Calculated properties

HfZr2Se6 (P-31m) by HISS -> computed band gap 1.34 eV